DFT results

compound & symmetry & method & result \\
\hline
Ba2Cd3In & Cm & r²SCAN & minimum Cd–Cd interatomic distance 3.00 Å; first-neighbor distance r(Cd–In) 3.00 Å; first-neighbor distance r(Ba–Cd) 3.54 Å \\
FeHfMn & Imma, No. 74 & r²SCAN & Fermi-level DOS including spin-orbit effects 0.58 per eV per atom; cohesion energy calculated with SO coupling 4.79 eV per atom \\
Cl5Fr4Na & R-3m, No. 166 & r²SCAN+rVV10 & conduction-band effective mass 0.37 m₀ \\
Ba8NRh2 & C2/m, No. 12 & r²SCAN+rVV10 & net magnetization 0.05 μ_B/atom \\